DFT results

* pristine tungsten (110) substrate, F atom (bonded to 2 W of the surface; one of 2 alike) of reacted CF3 (split into CF (on W) and 2 × F (on W)), coverage 0.88 per nm²: RPBE ΔSCF on r2SCAN+rVV10 geometries (remark: its lab check passed, but had no case like this; other products may be lower) core-level F 1s binding energy (from the Fermi level, calibrated to one measured line) 684.45 eV